* Hf3ZrAs4O2 (space group Amm2): GGA-PBEsol formation enthalpy -1.38 eV per atom
* Cs (space group Im-3m): r²SCAN bulk elastic modulus 2 GPa [measured: bulk modulus 2 GPa (300 K)]
* Ni4BGe (space group P4/mmm), on the lattice of Ni4BSi: HSE theoretical electronic band gap 0.00 eV
* Li3AgLu4Te8 (space group P-3m1): GGA-PBEsol median of the energy distribution of optical transitions 3.502 eV
* 9R-BaRuO3, +2% biaxial strain in the (0001) plane, other dimensions held: r²SCAN near-Fermi-level density of states (DOS, window half-width ≈ 0.4 eV) 0.607 states/eV per atom, strain energy per atom 8.201 meV/atom, average in-plane normal stress (+ tensile, − compressive) 4.942 GPa
* MgSc2Se4 (space group I-4): GGA-PBEsol softest optical mode frequency at q = 0 (negative if unstable) 60.06 cm^-1, one-third of the trace of the high-frequency dielectric tensor 5.670, isotropically averaged refractive index n(λ → ∞) 2.381, ne − no 0.046
* Ru6Al4SiGe (space group C2/m): TM mean atomic volume 13.0 Å³/atom
* Pb4GeS5 (space group I4), -0.8% biaxial strain in the (001) plane: GGA-PBEsol median of the energy distribution of optical transitions 2.545 eV, strain energy per atom 1.729 meV/atom, average in-plane normal stress (+ tensile, − compressive) -1.291 GPa
* C7H8S (space group P21): rVV10 theoretical lowest direct bandgap 3.406 eV
* Fe3Pd3Mn2 (space group Pmmm): GGA-PBEsol (remark: not the ground state) mean atomic volume 13.3 Å³/atom
* Cs3SO4F (space group P-43m): r²SCAN polycrystalline shear modulus in the Voigt-Reuss-Hill approximation 11.95 GPa, modulus of elasticity (Hill average) 31.29 GPa, c11 43.88 GPa, c12 18.97 GPa, c44 11.63 GPa
* Sc2SbSe (space group Pmmn): PET-OMAD-S (machine-learned potential) bulk elastic modulus 75 GPa